Q: What does optB88-vdW//r2SCAN+rVV10 give for the reaction Ru(tmm)(CO)3 → Ru(tmm)(CO)2* + CO* (Ru(tmm)(CO)3 = tricarbonyl(trimethylenemethane)ruthenium) at a full inhibitor layer of diethyl sulfide (bound by Et2S → C2H5S* + C2H5*; 2.5 per nm²) on bare Ru(0001) surface (supercell area of 1.57 nm²) (remark: not checked against measurements; the inhibitors move aside, over an unknown barrier)?
A: The reaction energy with the products still adsorbed, referenced to the separated reactants is -1.52 eV.

Task: estimate the transition-state theory on optB88-vdW//r2SCAN+rVV10 result for the reaction O-H* + HfCp(NMe2)3 → O-Hf(C5H5)(NMe2)2* + HNMe2 (HfCp(NMe2)3 = (cyclopentadienyl)tris(dimethylamido)hafnium) at a full inhibitor layer of 1,3-dimethylimidazol-2-ylidene (bound by IMe + H* → C5H9N2*; 0.8 per nm²) on a-HfO₂ slab with 6.7 surface OH per nm² (1.19 nm² supercell, gas pressure 10 Pa) (remark: not checked against measurements; from a constrained structure, not a true saddle; one patch of a glass that a learned potential made; the rate leaves out the wait in a deeper state, so may be far too fast; the top may be a constrained point on the way into the layer; with estimated vibrations).
Answer: log10 of the site-normalised net rate (s⁻¹) at 250 °C, parallel reactions not considered 3.2 and log10 of the site-normalised net rate (s⁻¹) at 350 °C, parallel reactions not considered 1.8

Q: What does rev-vdW-DF2//r2SCAN+rVV10 give for the reaction O-H* + Ru(tmm)(CO)3 → O-Ru(CO)3(tmm·H)* (Ru(tmm)(CO)3 = tricarbonyl(trimethylenemethane)ruthenium) at a full inhibitor layer of (dimethylamino)trimethylsilane (bound by SiMe3(NMe2) + H* → SiC3H9* + C2H7N; 2.5 per nm²) on α-cristobalite SiO₂(101) slab terminated by single silanols at a coverage of 4.9 nm⁻² (supercell area of 1.63 nm²) (remark: not checked against measurements)?
A: The reaction energy with the products still adsorbed, referenced to the separated reactants is 1.20 eV.

Task: estimate the transition-state theory on r2SCAN+rVV10 result for TiI4 adsorbed on bare Cu(111) surface (supercell area of 0.88 nm²).
Answer: Arrhenius desorption activation energy of the intact molecule at 250 °C 3.13 eV, lg(A/s⁻¹) for desorption of the undissociated molecule, T = 250 °C 16.9, log10 of the rate coefficient for molecular desorption in s⁻¹ at 150 °C -20.3, log10 of the rate coefficient for molecular desorption in s⁻¹ at 250 °C -13.2, log10 of the rate coefficient for molecular desorption in s⁻¹ at 350 °C -8.4 and log10 of the rate coefficient for molecular desorption in s⁻¹ at 450 °C -4.9

Q: What does rev-vdW-DF2//r2SCAN+rVV10 give for the reaction C4H9S* + NH3 → BuSH + NH2* at a full inhibitor layer of butanethiol (bound by BuSH → C4H9S* + ½ H2; 6.1 per nm²) on bare W(110) (1.48 nm² cell) (remark: r2SCAN+rVV10 missed its lab check on layers' densities and losses)?
A: The transition-state energy relative to the separated reactants is 1.24 eV, the reaction energy with the products still adsorbed, referenced to the separated reactants is 0.56 eV, the net reaction energy with reactants and products at infinite separation is 1.57 eV and the desorption energy of the gaseous by-product is 1.02 eV.

Q: What does optB88-vdW//r2SCAN+rVV10 give for tricarbonyl(trimethylenemethane)ruthenium adsorbed on a full inhibitor layer of phenol (bound by phenol → C6H5O* + ½ H2; 5.6 per nm²) on bare TiN(100) (1.78 nm² cell) (remark: not checked against measurements)?
A: The molecular E_ads, negative for exothermic adsorption is -0.53 eV.

Q: What does transition-state theory on r2SCAN+rVV10 give for the reaction Mo(CO)6 → Mo(CO)5* + CO* at a full inhibitor layer of acetic acid (bound by AcOH → C2H3O* + O* + ½ H2; 3.9 per nm²), less one molecule per cell, on bare Mo(110) surface (1.54 nm² supercell, gas pressure 10 Pa) (remark: not checked against measurements; from a constrained structure, not a true saddle; no saddle was found; with estimated vibrations)?
A: The log10 of the site-normalized forward reaction rate in s⁻¹ at 250 °C, treating the reaction as irreversible is 4.2.

Task: estimate the transition-state theory on HSE06-D3(BJ)//r2SCAN+rVV10 result for the reaction O-[C3H9Si]* + Hf(NMe2)4 → O-Hf(NMe2)3* + [C3H9Si]NMe2 (Hf(NMe2)4 = tetrakis(dimethylamido)hafnium) at a full inhibitor layer of (dimethylamino)trimethylsilane (bound by SiMe3(NMe2) + H* → SiC3H9* + C2H7N; 2.3 per nm²), less one molecule per cell, on rutile SnO₂(110) with 4.7 nm⁻² terminal OH and 4.7 nm⁻² bridging OH (1.29 nm² supercell, gas pressure 10 Pa) (remark: not checked against measurements; from a constrained structure, not a true saddle; other bonds change too; sensitive to the slab's thickness; with estimated vibrations).
Answer: log10 of the site-normalised net rate (s⁻¹) at 150 °C, parallel reactions not considered -30.4, log10 of the site-normalised net rate (s⁻¹) at 250 °C, parallel reactions not considered -25.6 and log10 of the site-normalised net rate (s⁻¹) at 350 °C, parallel reactions not considered -22.3